First-principles data

Crystal	Case	Theory	Remark	Result
added argon atom in amorphous Ta₄N₅	in one cell, at the most stable site, with nearby atoms N 2.53, N 2.57, Ta 2.58, N 2.69, N 2.70, N 2.77, N 2.86, Ta 3.00, Ta 3.05, Ta 3.12 Å away, without zero-point energy	PBEsol on rescaled r²SCAN geometries	not checked against measurements; a learned potential made the glass	dissolution energy at the most stable site per atom, from Ar gas 3.08 eV
added nitrogen atom in amorphous W₄N	one model cell, minimum-energy site, neighbouring W atoms at 2.03, 2.04, 2.05, 2.05 and 2.16 Å, no ZPE	PBEsol on rescaled r²SCAN geometries	not checked against measurements; a learned potential made the glass	E_sol (most stable site, per atom, vs. N₂ gas) -1.88 eV
added chlorine atom in amorphous W₄N	in one cell, at the most stable site, with nearby atoms W 2.38, W 2.38, W 2.55, W 2.57, N 2.64, N 2.68, N 2.69, N 2.70 Å away, without zero-point energy	PBEsol on rescaled r²SCAN geometries	not checked against measurements; a learned potential made the glass	E_sol (most stable site, per atom, vs. Cl₂ gas) 0.01 eV
added nitrogen atom in amorphous TaC	not ZPE-corrected, mean across cells	DFT-r2SCAN	not checked against measurements; the glass itself settled at a site, which makes this unsure; a cell of the glass isn't fully settled; a most stable site has a host atom moved to another place, and a lower one may have been missed; a site's energy may be too low, if the glass itself settled; a learned potential made the glass	E_sol (most stable site, per atom, vs. N₂ gas) -1.94 eV
added oxygen atom in amorphous Ti₄₂C₁₇N₄₁	one simulated sample, most stable site, local environment of Ti at 1.98, 2.10, 2.13 and 2.14 Å, neglecting zero-point motion	RPBE on rescaled r²SCAN geometries	not checked against measurements; a most stable site has a host atom moved to another place, and a lower one may have been missed; a learned potential made the glass	energy change per atom on dissolving from triplet O₂ gas into the most stable site -3.64 eV
added sulfur atom in amorphous W₂N	in one cell, at the most stable site, with nearby atoms W 2.35, W 2.37, W 2.47, W 2.49, W 2.53, N 2.62, N 2.66 Å away, without zero-point energy	DFT-r2SCAN	not checked against measurements; a site's energy may be too low, if the glass itself settled; a cell of the glass isn't fully settled; a most stable site has a host atom moved to another place, and a lower one may have been missed; a learned potential made the glass	energy change per atom on dissolving from triplet S₂ gas into the most stable site -1.63 eV
added boron atom in amorphous Ti₃₇Al₂₇C₃₆	in one cell, at the most stable site, with nearby atoms C 1.63, Ti 2.32, Ti 2.35, Ti 2.36, Ti 2.38, Ti 2.43, Ti 2.48 Å away, without zero-point energy	RPBE on rescaled r²SCAN geometries	not checked against measurements; a most stable site has a host atom moved to another place, and a lower one may have been missed; a learned potential made the glass	solution energy at the most stable site per atom, relative to α-rhombohedral B -0.80 eV
added fluorine atom in amorphous Ta₇₅Si₂₅	one simulated sample, most stable site, local environment of Ta at 2.06, 2.18, 2.21 and 2.25 Å, neglecting zero-point motion	RPBE on rescaled r²SCAN geometries	not checked against measurements; a most stable site has a host atom moved to another place, and a lower one may have been missed; a learned potential made the glass	E_sol (most stable site, per atom, vs. F₂ gas) -2.00 eV